DFT results

HSE06 hybrid DFT gives the Ta_Nb defect in B-niobium pentoxide [C2/c, #15] (remark: a further charge may be stable) an only stable charge state of 0.00 e.

DD-RSH-CAM predicts that the Gd_Al defect in ordered In0.75Al0.25As [P-43m, #215] (ordered alloy) has an only stable charge state of 0.00 e.

DD-RSH-CAM predicts that the Ce_Al defect in ordered In0.25Al0.75P [P-43m, #215] (ordered alloy) (remark: not checked against measurements) has an only stable charge state of 0.00 e.

DD-RSH-CAM predicts that the Ca_Zn defect in zinc telluride has an only stable charge state of 0.00 e.

DD-RSH-CAM gives the Sc_Ga defect in ordered Ga0.75Al0.25P [P-43m, #215] (ordered alloy) an only stable charge state of 0.00 e.